Simulation summary

TASK gives a V_O–N pair near the orthorhombic Hf0.5Zr0.5O2(100)/amorphous Al2O3 heterointerface (in the amorphous Al2O3, 0.7 Å away from interface 1) (remark: one site in one model; a metastable level in HSE06; the same calculation in HSE06 missed its lab check) a (0/-1) charge transition level above the VBM of orthorhombic Hf0.5Zr0.5O2 of 1.72 eV.

r2SCAN predicts that a V_O–F pair near the orthorhombic Hf0.5Zr0.5O2(100)/amorphous SiO2 heterointerface (in the amorphous SiO2, 1.9 Å away from interface 1) (remark: one site in one model; a metastable level in HSE06; the same calculation in HSE06 missed its lab check) has a (+1/0) charge transition level above the VBM of orthorhombic Hf0.5Zr0.5O2 of 3.64 eV and a (0/-1) charge transition level above the VBM of orthorhombic Hf0.5Zr0.5O2 of 1.37 eV.